| compound | symmetry | case | method | remark | specific surface energy [J/m2] |
|---|---|---|---|---|---|
| Zr2WOs3 | R-3m | (02-21) surface | DFT (r2SCAN) | - | 2.88 |
| trigonal La8Rh7 | #164 | (10-11) surface plane | DFT (r2SCAN) | - | 0.99 |
| trigonal Ca5Ge3La | #156 | (10-12) surface plane | DFT-PBEsol | - | 0.69 |
| hexagonal Ba3S7SnTi | #173 | (20-21) surface plane | DFT (r2SCAN) | - | 0.48 |
| Ti9Pt7N2 | Pm-3m | (211) surface | DFT (r2SCAN) | - | 2.23 |
| Y3Ni2RhSb3 | Pnma | (100) surface, no spin | DFT (r2SCAN) | perhaps lowered by a distortion | 1.26 |
| orthorhombic Al3C3Dy | #62 | (111) surface plane | r2SCAN+rVV10 | - | 2.05 |
| Ir4Si3As2Te3 | C2 | (001) surface | r2SCAN+rVV10 | - | 1.56 |
| orthorhombic NSc2Zr | #71 | (001) surface plane | DFT (r2SCAN) | - | 1.39 |
| Ti2NbB4 | Imm2 | (105) surface | DFT (r2SCAN) | - | 3.28 |
| ScZrPd | P4/nmm | (001) surface | DFT (r2SCAN) | - | 1.09 |
| tetragonal BaKMoO6Sc | #131 | (110) surface plane | DFT (r2SCAN) | - | 1.02 |
| trigonal GeSiTe3 | #162 | (0001) surface plane | r2SCAN+rVV10 | - | 0.17 |
| orthorhombic AsCa3N | - | (112) surface plane | DFT (r2SCAN) | - | 0.94 |
| monoclinic Al3CoO6 | #8 | (100) surface plane, treated as non-magnetic | DFT (r2SCAN) | - | 1.02 |
| ScW3N6 | P63/mcm | (0001) surface | DFT (r2SCAN) | - | 1.30 |
| monoclinic O2Sn | #14 | (20-1) surface plane | r2SCAN+rVV10 | - | 1.82 |
| hexagonal Al2Ru | #180 | (10-11) surface plane | DFT (r2SCAN) | - | 2.29 |
| orthorhombic Al19Sc4Ti3Zr2 | #47 | (100) surface plane | DFT (r2SCAN) | - | 1.59 |
| tetragonal AgHgLiS4Sn | #82 | (100) surface plane | DFT (r2SCAN) | - | 0.43 |
| Hf5TaC6 | C2/m | (131) surface | DFT (r2SCAN) | - | 1.79 |
| hexagonal Al2C3CaSi | #186 | (20-21) surface plane | DFT (r2SCAN) | may be polar | 1.73 |
| tetragonal BeLa2Li4O8Si | #111 | (110) surface plane | DFT (r2SCAN) | - | 0.97 |
| trigonal NaS3Zr2 | #164 | (01-12) surface plane | DFT (r2SCAN) | - | 0.50 |